At the r2SCAN+rVV10 level, Cu2CaNa2Si2Se6 (C2) shows a formation energy per atom of -0.92 eV/atom. According to HSE06+D3, boron phosphide (R3m) has a formation energy per atom of -0.53 eV/atom. In the lab, BP (cubic, F-43m) shows a formation enthalpy of -115.5 kJ/mol (298 K).